| crystal | symmetry | case | method | result |
|---|---|---|---|---|
| Zn2HgCdS4 | Cm | -0.75% uniaxial strain along [010] | r²SCAN | calculated smallest direct gap 1.355 eV |
| Ga2AlAsO7 | Cm | - | M06-SX | calculated smallest direct gap 5.713 eV |
| MgZnS2 | I-42d | at 2 GPa | HSE | calculated smallest direct gap 4.074 eV |
| ordered Ba0.8Sr0.2O | I4/m | +2.25% shear strain between [110] and [001] | r2SCAN+D4 | calculated smallest direct gap 2.510 eV |
| BiSrLi | P4/nmm | - | HSE | calculated smallest direct gap 1.219 eV |
| SnCd5S4Te2 | P3m1 | - | HISS | calculated smallest direct gap 1.176 eV; hole mass (harmonic mean over directions) 0.357 m_e |
| SnMgTe2 | P3m1 | - | revM06 | calculated smallest direct gap 3.165 eV |
| ordered Sn0.125Si0.875 | Amm2 | +1.5% uniaxial strain along [001] | HSE | calculated smallest direct gap 0.956 eV |